First-principles data

Compound  System  Functional  Remark  Final-state energy relative to the isolated neutral passivated site and gas-phase HF [eV]
near-interface Ga dangling bond with three N back-bonds at SiO2 on both polar faces of Al0.25Ga0.75N  0.6 Å into the Al0.25Ga0.75N from interface 1, the metal face, (0001), of Al0.25Ga0.75N against SiO2, total charge 0, reaction: among the atoms of Ga-H + HF, a step that breaks Ga-H and F-H and forms Al-F and H-H  HSE06  one path at one site in one model; an end point may not be fully relaxed; not checked against measurements  -1.00